Simulation summary

Formula & Theory & Stretched Ru-P bond length in the TS geometry (bond breaking) [Å] & Magnitude of the imaginary vibrational wavenumber at the saddle point, slab kept rigid [1/cm] & net Bader charge of the adsorbate at the transition state [e] & ZPE(TS) − ZPE(reactant state) [eV] \\
\hline
breakdown of Ru(PF$_3$)$_3$ already adsorbed on Al/Ru-terminated RuAl(110) into Ru(PF$_3$)$_2$* and PF$_3$* & rev-vdW-DF2 & 3.66 & 16 & -0.59 & -0.01 \\